{"compound": "Au2CdSiS3Se", "space_group": "Cm, #8", "method": "PBEsol", "CBM effective mass [m_0]": 0.64}
{"compound": "YInTi2O7", "space_group": "Imma, #74", "method": "r2SCAN", "CBM effective mass [m_0]": 0.43}
{"compound": "Ga4Al3As7", "space_group": "R3, #146", "method": "PBEsol", "CBM effective mass [m_0]": 0.06}
{"compound": "germanium disulphide (GeS2)", "space_group": "P42/nmc, #137", "method": "rVV10", "CBM effective mass [m_0]": 0.19}
{"compound": "CaSnBr4", "space_group": "C2/m, #12", "method": "HSE06", "CBM effective mass [m_0]": 0.55}
{"compound": "C4Cl3CoO4Ge", "space_group": "R3, #146", "system": "under an applied pressure of 1.5 GPa", "method": "r2SCAN+D3(BJ)", "CBM effective mass [m_0]": 2.02}
{"compound": "C9H7P3", "space_group": "P-1", "system": "+1% biaxial strain in the (001) plane", "method": "rVV10", "remark": "doubtful", "CBM effective mass [m_0]": 1.64}
{"compound": "NaAg2AlH6", "space_group": "Fm-3m, #225", "method": "MS-B86bl", "CBM effective mass [m_0]": 0.52}
{"compound": "digallium pentatelluride (Ga2Te5)", "space_group": "C2/c, #15", "method": "rVV10", "CBM effective mass [m_0]": 0.31}
{"compound": "C2N2S2Se", "space_group": "Pnma, #62", "system": "+2.4% (001) biaxial strain", "method": "r2SCAN+D3(BJ)", "CBM effective mass [m_0]": 0.80}
{"compound": "Sn2MgO3", "space_group": "Pmn21, #31", "system": "+1% (001) biaxial strain", "method": "LAK", "CBM effective mass [m_0]": 0.46}
{"compound": "Ag2VPO6", "space_group": "C2/m, #12", "system": "+1% (100) biaxial strain", "method": "r2SCAN", "remark": "doubtful", "CBM effective mass [m_0]": 4.09}
{"compound": "ordered CoPSe0.75S0.25", "space_group": "R3, #146", "system": "in the unit cell of Rh4P4Se3S", "method": "HSE06", "CBM effective mass [m_0]": 1.80}
{"compound": "C24H16F4I2N2", "space_group": "P-1, #2", "method": "HSE06+D3(BJ)", "remark": "doubtful", "CBM effective mass [m_0]": 5.27}
{"compound": "LaBi2O4Cl", "space_group": "P4/mmm, #123", "system": "+1% (001) biaxial strain, out-of-plane dimension fixed", "method": "vdW-DF-C09", "CBM effective mass [m_0]": 0.28}
{"compound": "Mo3SSe5", "space_group": "Cm, #8", "system": "+0.75% (001) biaxial strain", "method": "r2SCAN+D3(BJ)", "remark": "doubtful", "CBM effective mass [m_0]": 0.64}
{"compound": "LiBiO2", "space_group": "P4/nmm", "method": "r2SCAN+D3(BJ)", "CBM effective mass [m_0]": 0.22}
{"compound": "Ca4Bi2O", "space_group": "I4/mmm", "system": "+1.5% uniaxial strain along [100], other dimensions held", "method": "PBEsol", "CBM effective mass [m_0]": 0.20}
{"compound": "KCdCO3H", "space_group": "P-6m2, #187", "method": "r2SCAN", "CBM effective mass [m_0]": 0.37}
{"compound": "AuVO3", "space_group": "R-3, #148", "method": "EV93", "CBM effective mass [m_0]": 2.42}
{"compound": "Li3Cu3P2S8", "space_group": "P1, #1", "method": "PBEsol", "remark": "doubtful: two programs disagree under PBEsol", "CBM effective mass [m_0]": 1.17}
{"compound": "elpasolite Cs2KGaF6", "system": "[001] axis strained uniaxially by +3%", "method": "PBEsol", "CBM effective mass [m_0]": 0.48}
{"compound": "C2H7N3S2", "space_group": "P-1, #2", "system": "under an applied pressure of 1 GPa", "method": "SOGGA", "CBM effective mass [m_0]": 1.48}
{"compound": "bismuth antimonate (BiSbO4)", "space_group": "Cmmm, #65", "method": "r2SCAN", "remark": "doubtful: two programs disagree under PBEsol", "CBM effective mass [m_0]": 0.66}